{"formula": "Cu2InGaTe4", "sg": "I-42m", "xc": "HSEsol", "magnetic moment [μ_B/atom]": 0.0}
{"formula": "Sr3ONF", "sg": "P2_1/m, no. 11", "xc": "HSE06 hybrid DFT", "formation enthalpy [eV/atom]": -2.2}
{"formula": "Cu2SiO3", "sg": "P6/mmm, no. 191", "xc": "HSE06 hybrid DFT", "theoretical minimum direct band gap [eV]": 3.39, "crystal density [g/cm3]": 1.52, "E_compound − E_competing phases [meV/atom]": 69}
{"formula": "GaV5C2", "sg": "Immm, no. 71", "xc": "r2SCAN meta-GGA", "average volume per atom [Å³ per atom]": 11}